Simulation summary

r²SCAN run on SeTeW, Nb_W in a sheet, 1-in-12 replacement finished: lattice parameter a = 3.443 Å, cell length b = 5.939 Å, out-of-plane distance between the outermost atoms = 3.799 Å, average distance from the dopant site to its 6 nearest neighbors = 2.679 Å, change in the in-plane area per atom = 0.550 %
GGA-PBE run on orthorhombic InN2Sc (010) (Cmmm, No. 65), slab thickness = 18.3 Å finished: E_vac − E_VBM = 3.85 eV
DFT-LDA run on trigonal CdMgSe2 (11-20) (P3m1, No. 156), slab thickness = 8.6 Å finished: electron affinity χ = 4.30 eV
GGA-PBEsol run on cobalt monophosphide, (001)-oriented film, thickness: approx. 11 Å finished: lattice parameter a = 3.232 Å, cell length b = 5.002 Å, ⟨dNN⟩ = 2.183 Å, out-of-plane distance between the outermost atoms = 10.10 Å